Computed values

amorphous mixed oxide of indium, gallium and zinc in the atomic proportions 4:1:1, In atom (with a share of the trapped electrons; neighbours O at 2.12, 2.16, 2.24, 2.46 and 2.51 Å; nearest metal In at 2.81 Å; 3.75 Å from the defect) at interstitial H (charge -1; as a hydroxyl; nearest metals Ga at 2.3 Å, In at 2.4 Å, In at 2.6 Å, Zn at 2.7 Å and In at 2.7 Å); LAK ΔSCF on r2SCAN geometries (remark: not checked against measurements; a learned potential made the glass; metals trap two of the electrons, and in HSE06 such forms are almost never as stable as charge +1; without the cell's charged background, about 0.2 eV higher per unit of positive charge); XPS chemical shift ΔEb of the In 3d level relative to its mean in the defect-free film: -0.43 eV
indium gallium oxide (amorphous, 1 In per 1 Ga), In atom (with a share of the trapped electrons; neighbours O at 2.15, 2.24, 2.24, 2.30 and 2.44 Å; nearest metal Ga at 2.68 Å; 2.86 Å from the defect) at interstitial H (charge -1; as a hydroxyl; nearest metals Ga at 2.4 Å, Ga at 2.5 Å, Ga at 2.5 Å, Ga at 2.8 Å and In at 2.9 Å); HSE06 ΔSCF on r2SCAN geometries (remark: not checked against measurements; a learned potential made the glass; it may ionize in a larger cell; metals trap two of the electrons, and in HSE06 such forms are almost never as stable as charge +1; includes a lasting rearrangement of the glass; without the cell's charged background, about 0.2 eV higher per unit of positive charge); XPS chemical shift ΔEb of the In 3d level relative to its mean in the defect-free film: -0.82 eV
amorphous mixed oxide of indium, gallium and zinc in the atomic proportions 3:1:1, random atom, free of defects; HSE06 ΔSCF on r2SCAN geometries (remark: not checked against measurements; a learned potential made the glass); average In 3d chemical shift from the mean indium binding energy in the defect-free film (8 sites): 0.00 eV; In 3d BE shift vs. the defect-free film's In mean (lowest of 8 sites): -0.37 eV; XPS binding-energy shift of In 3d from the indium average in the defect-free film (highest value among 8 sites): 0.46 eV; In 3d XPS BE shift variability between sites (1 SD, n = 8): 0.30 eV; In 3d BE shift vs. the defect-free film's In mean (average of the 4 sites with 5 O as bonded neighbors): 0.16 eV; In 3d BE shift vs. the defect-free film's In mean (average of the 4 sites with 6 O as bonded neighbors): -0.15 eV
amorphous mixed oxide of indium, gallium and zinc in the atomic proportions 2:2:1, In atom (neighbours O at 2.09, 2.12, 2.13, 2.15, 2.24 and 2.32 Å; nearest metal Ga at 2.96 Å), quenched structure 5, no defects; LAK ΔSCF on r2SCAN geometries (remark: not checked against measurements; a learned potential made the glass); XPS chemical shift ΔEb of the In 3d level relative to its mean in the defect-free film: -0.46 eV
a-InGaZnO4 model prepared by cooling at 3 K/ps, In atom (with a share of the trapped electrons; neighbours O at 2.18, 2.24, 2.40, 2.44 and 2.44 Å; nearest metal Ga at 2.64 Å; 4.46 Å from the defect) at interstitial H (charge -1; as a hydroxyl; nearest metals Ga at 2.4 Å, Zn at 2.6 Å, Ga at 2.6 Å, In at 2.7 Å and In at 2.9 Å); r2SCAN ΔSCF (remark: not checked against measurements; a learned potential made the glass; metals trap two of the electrons, and in HSE06 such forms are almost never as stable as charge +1; includes a lasting rearrangement of the glass; without the cell's charged background, about 0.2 eV higher per unit of positive charge); XPS chemical shift ΔEb of the In 3d level relative to its mean in the defect-free film: -0.05 eV
bixbyite In2O3 (Ia-3), F on O's site, charge +1, atom: In with 5 O at 2.12 to 2.17 Å and 1 F at 2.29 Å, 2.3 Å from the defect; PBEsol ΔSCF on r2SCAN geometries (remark: such values missed their lab check, which had only other elements); In 3d binding energy shift with respect to the corresponding site in the pristine bulk: 0.61 eV; In 3d core-level binding energy shift relative to the average over In sites in the perfect crystal: 0.57 eV
amorphous HfO2 on amorphous InGa3Zn2O8, In atom (bonded to 6 O at 2.08 to 2.46 Å; 3.5 Å into the amorphous InGa3Zn2O8 from the interface) in a stack; r2SCAN ΔSCF on HSE06 geometries (remark: atoms' shifts narrowly missed their lab check; one small model of the interface); ΔBE(In 3d) vs. the amorphous InGa3Zn2O8 interior mean: -0.12 eV
amorphous mixed oxide of indium, gallium and zinc in the atomic proportions 4:2:3, In atom (neighbours O at 2.11, 2.14, 2.21, 2.23, 2.24 and 2.26 Å; nearest metal Zn at 2.93 Å), quenched structure 2, no defects; LAK ΔSCF on r2SCAN geometries (remark: not checked against measurements; a learned potential made the glass); XPS chemical shift ΔEb of the In 3d level relative to its mean in the defect-free film: -0.21 eV
amorphous In-Ga-Zn oxide (In:Ga:Zn = 2:1:1), In atom (with a share of the trapped electrons; neighbours O at 2.11, 2.18, 2.18 and 2.30 Å; nearest metal In at 2.89 Å; 2.71 Å from the defect) at interstitial H (charge -1; as a hydroxyl; nearest metals Ga at 2.4 Å, Ga at 2.7 Å, In at 2.7 Å, Ga at 2.8 Å and Ga at 3.1 Å); HSE06 ΔSCF on r2SCAN geometries (remark: not checked against measurements; a learned potential made the glass; the structure isn't a minimum in HSE06; it may ionize in a larger cell; metals trap two of the electrons, and in HSE06 such forms are almost never as stable as charge +1; without the cell's charged background, about 0.2 eV higher per unit of positive charge); XPS chemical shift ΔEb of the In 3d level relative to its mean in the defect-free film: -0.41 eV
amorphous In-Ga-Zn oxide (In:Ga:Zn = 1:2:1), In atom (with a share of the trapped electrons; neighbours O at 2.11, 2.19, 2.34 and 2.43 Å; H at 2.22 Å; nearest metal Ga at 2.60 Å; 2.13 Å from the defect) at an O vacancy holding one H (charge -1; as H on metal; the missing O was bonded to 1 In, 1 Ga and 1 Zn; nearest metals Ga at 1.7 Å, In at 2.1 Å, Zn at 2.5 Å, Ga at 2.9 Å and Ga at 3.1 Å); r2SCAN ΔSCF (remark: not checked against measurements; a learned potential made the glass; it may ionize in a larger cell; metals trap two of the electrons, and in HSE06 such forms are almost never as stable as charge +1; without the cell's charged background, about 0.2 eV higher per unit of positive charge); XPS chemical shift ΔEb of the In 3d level relative to its mean in the defect-free film: -0.60 eV
indium zinc oxide (amorphous, 2 In per 1 Zn), In atom (neighbours O at 2.01, 2.10, 2.11 and 2.15 Å; nearest metal In at 3.33 Å; 2.13 Å from the defect) at an O vacancy (charge +2; the missing O was bonded to 3 In; nearest metals In at 2.1 Å, In at 2.6 Å, In at 3.4 Å, In at 3.5 Å and In at 3.5 Å); r2SCAN ΔSCF (remark: not checked against measurements; a learned potential made the glass; without the cell's charged background, about 0.2 eV higher per unit of positive charge); XPS chemical shift ΔEb of the In 3d level relative to its mean in the defect-free film: 0.41 eV
amorphous In-Ga-Zn oxide (In:Ga:Zn = 2:3:1), In atom (with a share of the trapped electrons; neighbours O at 2.15, 2.17, 2.18, 2.22 and 2.31 Å; nearest metal Ga at 2.84 Å; 2.53 Å from the defect) at an O vacancy holding one H (charge -1; as H on metal; the missing O was bonded to 1 In and 2 Ga; nearest metals Ga at 1.6 Å, Ga at 2.2 Å, In at 2.5 Å, Ga at 2.7 Å and Ga at 3.5 Å); HSE06 ΔSCF on r2SCAN geometries (remark: not checked against measurements; a learned potential made the glass; it may ionize in a larger cell; metals trap two of the electrons, and in HSE06 such forms are almost never as stable as charge +1; without the cell's charged background, about 0.2 eV higher per unit of positive charge); XPS chemical shift ΔEb of the In 3d level relative to its mean in the defect-free film: -0.17 eV